- Ba2C12HF (#187): r2SCAN cell volume per atom 11 Å^3/atom
- CaTi2O2N2 (#166): r2SCAN cell volume per atom 12 Å^3/atom
- Mo3O7F2 (#38): PBEsol cell volume per atom 14 Å^3/atom
- RuN3F2 (P-1): r2SCAN+rVV10 cell volume per atom 15 Å^3/atom
- CuAuTe (#62): r2SCAN cell volume per atom 21 Å^3/atom
- LiCuSn2Te3 (R3m): HSE06 cell volume per atom 27 Å^3/atom
- ScTiRuIr (#216): r2SCAN cell volume per atom 15 Å^3/atom
- Sc4Si7 (Fmm2): r2SCAN cell volume per atom 17 Å^3/atom